Computed values

crystal & case & theory & remark & vibrational zero-point energy of the vapour relative to the solid [kJ/mol] \\
\hline
HgI$_{2}$(s) → HgI$_{2}$(g) & layered solid with I41/amd symmetry and 8 formula units per primitive unit cell & rev-vdW-DF2 & this method missed its lab check on differences between like compounds & -0.8 \\